DFT results

formula, space group, system, method, result
Ta₃Ge₂, "P4/mbm, tetragonal", -, r2SCAN, average vacancy-set energy 0.61 eV
Ag₂Zn(CO₃)₂, "R3̄, rhombohedral", Li atom occupying a Zn lattice site (Li_Zn), "the study of a defect (r2SCAN, against HSE06's band edges, with one trapped carrier's self-interaction removed)", ΔH_f of the defect at E_F = E_VBM + E_g/2 in its most favorable growth limit 0.12 eV